[HISS] F occupying the oxygen site in a-InGaZnO₄, at an O site originally bonded to Ga at 1.85 Å, Zn at 2.05 Å, In at 2.16 Å, In at 2.55 Å (remark: a learned potential made the glass; not checked against measurements; one site in one model): energy of the oxygen vacancy filling reaction with half a molecule of F₂ (defect charge 0 unfilled and +1 filled, Fermi level at the conduction band minimum, negative if favoured) = -4.79 eV, energy of the oxygen vacancy filling reaction with half a molecule of F₂ (defect charge +2 unfilled and +1 filled, Fermi level at the conduction band minimum, negative if favoured) = -5.55 eV